Simulation summary

| Formula | Symmetry | Method | Lowest optical phonon at the zone centre (negative if imaginary) [cm⁻¹] |
|---|---|---|---|
| Ge2Si3 | R-3m | PET-OMat-S (machine-learned potential) | 58.18 |